Computed values

According to HISS, hexagonal Al$_3$Zr$_2$Hf$_2$ (P6/mmm, No. 191) has a density of states within about 0.4 eV of the Fermi energy of 0.371 states/eV per atom.
At the r2SCAN level, tetragonal CoCrTa$_2$ (P4/mmm, No. 123) shows a density of states within about 0.4 eV of the Fermi energy of 0.833 states/eV per atom.
According to r2SCAN, a Pt-on-Au substitution (12-fold site) in tetragonal AgAu$_6$ (P4/mmm, No. 123) (substituted fraction x = 1/24) has a density of states within about 0.4 eV of the Fermi energy of 0.263 states/eV per atom.
According to HSE06, a Fe-on-Co substitution (site 1 of 3) in monoclinic NiCo$_3$P$_4$ (Pm, No. 6) (substituted fraction x = 1/12) has a density of states within about 0.4 eV of the Fermi energy of 0.308 states/eV per atom.
According to HSE06, a neutral Ge vacancy in Mn6Ge2P (P-62m) (27-atom cell) has a density of states within about 0.4 eV of the Fermi energy of 0.367 states/eV per atom, a spin polarisation of the electronic states near the Fermi level of -18.23 %, a net spin magnetization integrated over the cell of 61.05 μ_B and a maximum local spin moment of 3.811 μ_B.
At the HSE06 level, triclinic HgAgF$_6$ (P-1, No. 2) shows a density of states within about 0.4 eV of the Fermi energy of 0.141 states/eV per atom.
According to optB86b-vdW, a C-on-B substitution in orthorhombic GaTa$_5$B$_2$ (Fmmm, No. 69) (substituted fraction x = 1/8) has a density of states within about 0.4 eV of the Fermi energy of 0.446 states/eV per atom.
According to LDA, tetragonal Fe$_2$YGe$_2$ (I4/mmm, No. 139) has a density of states within about 0.4 eV of the Fermi energy of 1.043 states/eV per atom, a spin polarisation of the electronic states near the Fermi level of -23.07 % and a maximum local spin moment of 0.375 μ_B.
At the PBEsol level, an As-on-Si substitution in tetragonal RhCaSi (P4/nmm, No. 129) (substituted fraction x = 1/8) shows a density of states within about 0.4 eV of the Fermi energy of 0.510 states/eV per atom.
According to PBEsol, orthorhombic Ru$_2$BaO$_6$ (Pbam, No. 55) has a density of states within about 0.4 eV of the Fermi energy of 0.659 states/eV per atom.
According to GFN1-xTB (tight binding), a P-on-C substitution (next to 4 Ge) in monoclinic Ge$_6$Si$_5$C$_3$ (Cm, No. 8) (substituted fraction x = 1/6) has a density of states within about 0.4 eV of the Fermi energy of 0.149 states/eV per atom.
At the HSE06 level, a Sn-on-Ga substitution (next to 6 Ga, 1 Rh, 4 Ru and 3 Sc) in rhombohedral Ga$_4$RhRu$_2$Sc (R-3m, No. 166) (substituted fraction x = 1/16) shows a density of states within about 0.4 eV of the Fermi energy of 0.233 states/eV per atom.